First-principles data

We ran r2SCAN on Li9NS3 (Pm-3m, #221) and found that its maximum eigenvalue of the hole effective-mass tensor is 2.17 m0, its VB1–VB2 splitting at the VBM is 0.00 eV, its min[E_CB2(k) − E_CB1(k)] for k near the CBM is 0.00 eV and its closest approach in energy of the top valence band to the next lower band around the VBM is 0.00 eV.
When Fe2CsAs2 (I4/mmm, #139) is calculated with PBEsol, the volume per atom is 20.9 A^3/atom.
We ran r2SCAN on AlSbO4 (aluminum antimonate) (I4_1md, #109) and found that its r2SCAN-calculated ε_inf is 3.67.
We ran r2SCAN on cristobalite-type boron arsenate (I-4, #82) and found that its m*_DOS,e is 0.66 m0, its m*e along the lightest axis is 0.62 m0, its maximum directional electron effective mass is 0.71 m0, its vertical energy gap from the conduction band edge to the next band up is 3.04 eV, its hole density-of-states effective mass is 8.86 m0 and its minimum eigenvalue of the hole effective-mass tensor is 2.53 m0.
When Si3Cl4F6 (P-1) is calculated with r2SCAN+rVV10, the enthalpy of formation is -2.48 eV per atom.
We ran r2SCAN+rVV10 on In5HgPt6 (P-6m2, #187) and found that its volumetric mass density is 13.26 g cm⁻³, its energy relative to competing phases is 32 meV atom⁻¹, its E_coh is 4.73 eV per atom and its density of states at the Fermi energy is 0.30 per eV per atom.
When Mo2NaP4H (P2_1/m, #11) is calculated with r2SCAN+rVV10, the computed band gap Eg is 0.76 eV.
When GaMgLi (P-62m, #189) is calculated with PBEsol, the enthalpy of formation is -0.23 eV per atom.
When KNbCl6 (potassium hexachloroniobate(V)) (F-43m, #216) is calculated with r2SCAN+rVV10, the enthalpy of formation is -1.77 eV per atom.
When KTh2N3 (Immm) is calculated with PBEsol (remark: without LO-TO splitting), the highest phonon wavenumber at q = 0 (without LO–TO splitting) is 504 cm-1.
When USb2O6 (C2/m, #12) is calculated with HSE06, the computed band gap Eg is 2.60 eV.
When W3OsB2 (Fmm2) is calculated with r2SCAN, the enthalpy of formation is -0.20 eV per atom.
We ran r2SCAN+rVV10 on LiBeF3 (lithium trifluoroberyllate) (C2/c, #15) and found that its min ω_opt(Γ) is 128 cm-1 and its highest zone-centre phonon wavenumber with the longitudinal-optical (LO) correction is 1040 cm-1.
When Ba2NF (R-3m) is calculated with r2SCAN, the volumetric mass density is 5.56 g cm⁻³, the energy relative to competing phases is -10 meV atom⁻¹ and the E_coh is 4.39 eV per atom.
We ran isotropic Eliashberg theory in PBEsol on BiThSb (P4/nmm, #129) and found that its superconducting Tc within the isotropic approximation to Eliashberg theory is 0.0 K.
When CoBe2Si (I4/mmm) is calculated with linear response in r2SCAN, the electron-phonon coupling constant λ (r2SCAN) is 0.81.
We ran a fit to the RPA's screening (on r2SCAN's bands) on CdSnSiS4 (I-4) and found that its inverse screening length μ is 1.24 Å⁻¹.
When Au2CuRb (P6/mmm, #191) is calculated with r2SCAN+rVV10, for the best-conducting or the mean polarisation, the lowest plasmon resonance energy (max-conductivity or avg. polarization) is 5.76 eV.
We ran HSE06 on MgSrHF3 (Cmc2_1, #36) and found that its magnetic moment per atom is 0.00 μB/atom.
We ran derived from perturbation theory for the dielectric response (r2SCAN) on AsPS3 (P1, #1) and found that its in-plane birefringence is 0.296.
When BiCaO2Br (Cmcm, #63) is calculated with r2SCAN, the volume per atom is 19.8 A^3/atom.
When CsK2Sb (cesium potassium antimonide) (Fm-3m, #225) is calculated with r2SCAN, the volume per atom is 40.3 A^3/atom.
When Zr3B5C (P-62m, #189) is calculated with r2SCAN, the volume per atom is 10.0 A^3/atom.
We ran r2SCAN on Zn2PCl (I-42d) and found that its computed smallest valence-to-conduction band separation at the same k-point is 2.52 eV.